Simulation summary

crystal & theory & remark & ΔE_rxn (electronic) [eV] & thermodynamic driving force as ΔG of reaction at 200 °C, each gas at 1 bar [eV] & thermodynamic driving force as ΔG of reaction at 300 °C, each gas at 1 bar [eV] & thermodynamic driving force as ΔG of reaction at 400 °C, each gas at 1 bar [eV] \\
\hline
reaction 6 Al(CH3CH(CH2)CH3)3(g) + 1/2 [ScI3]2(g) → Al3Sc(s) + 3 Al(CH3CH(CH2)CH3)2I(g) + 12 CH3C(CH2)CH3(g) + 6 H2(g) & RPBE//rev-vdW-DF2 & this method missed its lab check, putting depositions too far uphill & 5.28 & -6.69 & -8.82 & -10.96 \\